Simulation summary

Calculations on the (110) surface of NbRu5Al4 (P4/mmm) (4.3 Å film) with PBEsol yield a near-Fermi-level density of states (DOS, window half-width ≈ 0.2 eV) of 1.300 states/eV per atom.
With r2SCAN+rVV10, we obtain for the (010) surface of ZrTaC2 (Pmmn) (9.1 Å film) a near-Fermi-level density of states (DOS, window half-width ≈ 0.2 eV) of 0.191 states/eV per atom.
With LDA, we obtain for In4SbTe3 (I4/mmm) a near-Fermi-level density of states (DOS, window half-width ≈ 0.2 eV) of 0.355 states/eV per atom.
Calculations on the (010) surface of WRuCu2Al6 (Amm2) (4.3 Å film) with HSE06 (remark: doubtful) yield a near-Fermi-level density of states (DOS, window half-width ≈ 0.2 eV) of 0.241 states/eV per atom.
Calculations on a (1 0 1)-oriented surface of Zn3Zr2Sc (P4/mmm) (12.4 Å slab) with SG4 yield a near-Fermi-level density of states (DOS, window half-width ≈ 0.2 eV) of 0.931 states/eV per atom.
Calculations on Ag4ScY (P4/mmm) with r²SCAN yield a near-Fermi-level density of states (DOS, window half-width ≈ 0.2 eV) of 0.411 states/eV per atom.
Calculations on a (0 0 1)-oriented surface of WTa2Ge6 (C222) (6.7 Å slab) with r²SCAN yield a near-Fermi-level density of states (DOS, window half-width ≈ 0.2 eV) of 0.726 states/eV per atom.
With HISS, we obtain for a (1 0 0)-oriented surface of In5Sr (Cmmm) (9.4 Å slab) a near-Fermi-level density of states (DOS, window half-width ≈ 0.2 eV) of 0.467 states/eV per atom.
With HISS, we obtain for rock salt ThN (Fm-3m) a near-Fermi-level density of states (DOS, window half-width ≈ 0.2 eV) of 0.370 states/eV per atom and a mean carrier speed at the Fermi energy of 9.639 10⁵ m/s.
Calculations on a (0 0 1)-oriented surface of SnFe8 (I4/mmm) (7.1 Å slab) with LDA yield a near-Fermi-level density of states (DOS, window half-width ≈ 0.2 eV) of 1.153 states/eV per atom, a spin polarization near the Fermi level of -28.06 % and a largest local spin magnetic moment μ_spin of 2.580 μ_B.
Calculations on a (11-20)-oriented surface of Zn2Au2CaSr (P-3m1) (9.0 Å slab) with BEEF-vdW yield a near-Fermi-level density of states (DOS, window half-width ≈ 0.2 eV) of 0.552 states/eV per atom.
With rMS-RPBEl, we obtain for a (11-20)-oriented surface of Y3C (R-3m) (3.5 Å slab) a near-Fermi-level density of states (DOS, window half-width ≈ 0.2 eV) of 0.879 states/eV per atom.
Calculations on the (100) surface of In4GeS3 (Pmmn) (8.3 Å film) with r²SCAN yield a near-Fermi-level density of states (DOS, window half-width ≈ 0.2 eV) of 0.396 states/eV per atom.
With vdW-DF3-opt1, we obtain for InTi2N (R3m) a near-Fermi-level density of states (DOS, window half-width ≈ 0.2 eV) of 0.571 states/eV per atom and a mean carrier speed at the Fermi energy of 2.677 10⁵ m/s.
Calculations on a (110)-oriented film of Rh8W (t_film ≈ 11 Å, surface ∥ parent {100}_cubic, outermost Rh → Pd) with HSE06 yield a near-Fermi-level density of states (DOS, window half-width ≈ 0.2 eV) of 0.556 states/eV per atom.
Calculations on Sn2In2Ag5 (P-1) with HSE06 yield a near-Fermi-level density of states (DOS, window half-width ≈ 0.2 eV) of 0.262 states/eV per atom.
With rev-vdW-DF2, we obtain for PuOI (P4/nmm) (remark: doubtful) a near-Fermi-level density of states (DOS, window half-width ≈ 0.2 eV) of 2.039 states/eV per atom and a spin polarization near the Fermi level of 100 %.
Calculations on a (10-10)-oriented surface of Al5NiSc3 (P-62m) (17.3 Å slab) with LDA yield a near-Fermi-level density of states (DOS, window half-width ≈ 0.2 eV) of 0.600 states/eV per atom.
With LDA, we obtain for the (100) surface of CaCo2As2 (P4/nmm) (6.1 Å film) a near-Fermi-level density of states (DOS, window half-width ≈ 0.2 eV) of 0.818 states/eV per atom and a largest local spin magnetic moment μ_spin of 0.003 μ_B.
With PBEsol, we obtain for a (1 0 1)-oriented surface of rutile MoO2 (5.2 Å slab) a near-Fermi-level density of states (DOS, window half-width ≈ 0.2 eV) of 0.421 states/eV per atom and a largest local spin magnetic moment μ_spin of 0.000 μ_B.
With r²SCAN, we obtain for a (10-10)-oriented surface of CuAu2 (P-62m) (6.5 Å slab) a near-Fermi-level density of states (DOS, window half-width ≈ 0.2 eV) of 0.307 states/eV per atom.
With AM05, we obtain for a (1 0 0)-oriented surface of RhLaAsO (P4/nmm) (8.2 Å slab) a near-Fermi-level density of states (DOS, window half-width ≈ 0.2 eV) of 0.234 states/eV per atom.
Calculations on Y4N3 (R-3m) with HISS yield a near-Fermi-level density of states (DOS, window half-width ≈ 0.2 eV) of 0.229 states/eV per atom.
With PBEsol, we obtain for the (100) surface of Ni2ZrGe2 (I4/mmm) (7.6 Å film) a near-Fermi-level density of states (DOS, window half-width ≈ 0.2 eV) of 0.966 states/eV per atom.
With optPBE-vdW, we obtain for Co3Rh2 (R-3m) a near-Fermi-level density of states (DOS, window half-width ≈ 0.2 eV) of 1.411 states/eV per atom, a spin polarization near the Fermi level of -24.98 % and a largest local spin magnetic moment μ_spin of 1.803 μ_B.
Calculations on a (11-20)-oriented surface of Ni3Ba (R-3m) (8.1 Å slab) with r²SCAN (remark: doubtful: the cells may be in different spin or electronic states, so their differences needn't come from the stated change) yield a near-Fermi-level density of states (DOS, window half-width ≈ 0.2 eV) of 1.275 states/eV per atom.
With HSE06, we obtain for a (1 1 0)-oriented surface of CuPt2Ti (P4/mmm) (11.4 Å slab) a near-Fermi-level density of states (DOS, window half-width ≈ 0.2 eV) of 0.264 states/eV per atom.
With OFR2, we obtain for a (001)-oriented film of Au2Sr3Ge2 (ca. 14 Å thick, in the ordered crystal's own setting, outermost Sr sites occupied by Ba) a near-Fermi-level density of states (DOS, window half-width ≈ 0.2 eV) of 0.881 states/eV per atom.
With r²SCAN, we obtain for CoYGe2 (Cmcm) a near-Fermi-level density of states (DOS, window half-width ≈ 0.2 eV) of 0.442 states/eV per atom.
With r²SCAN, we obtain for a (11-20)-oriented film of RhTiGe (~9 Å thick, indexed on the ordered crystal's axes) a near-Fermi-level density of states (DOS, window half-width ≈ 0.2 eV) of 0.750 states/eV per atom.
Calculations on the (010) surface of RuNiCu (Imm2) (9.0 Å film) with optB86b-vdW yield a near-Fermi-level density of states (DOS, window half-width ≈ 0.2 eV) of 1.425 states/eV per atom, a spin polarization near the Fermi level of -14.87 % and a largest local spin magnetic moment μ_spin of 0.621 μ_B.
Calculations on a (1 1 0)-oriented surface of Zn2PdBa (Cmcm) (11.8 Å slab) with OFR2 yield a near-Fermi-level density of states (DOS, window half-width ≈ 0.2 eV) of 0.496 states/eV per atom.